Calculated properties

Q: What does DFT (r2SCAN) give for ScCo3Si2 (P6/mmm)?
A: The V/N is 13 Å^3/atom.